First-principles data

* CaPb2UO6 [P21/c], (001) surface, ending in PbO over O: r2SCAN surface energy 0.60 J/m2
* ZrIn2(1 0 1) slab [I4_1/amd], outermost layer In, subsurface In, In and Zr: r2SCAN surface energy 1.25 J/m2
* Sc3Cu4Si4(1 0 0) slab [Immm], outermost layer Sc3Cu4Si4, subsurface Sc3Cu4Si4: r2SCAN surface energy 1.97 J/m2
* C8H24Cl4N2Pb(1 0 0) slab [Cmc2_1], outermost layer H, subsurface 2 H, C and C: r2SCAN+rVV10 surface energy 0.09 J/m2
* SrHfVO5 [C2/c], (100) surface, ending in O over O and SrHfVO: r2SCAN+U surface energy 0.66 J/m2
* DyCuPb(10-10) slab [P6_3mc], outermost layer CuPb, subsurface 2 Dy: r2SCAN surface energy 1.43 J/m2
* Zr6NiAl2(10-10) slab [P-62m], outermost layer Zr, subsurface Al: r2SCAN surface energy 1.89 J/m2
* La3CS2 [Fddd], (010) surface, ending in La over LaCS2: r2SCAN surface energy 0.63 J/m2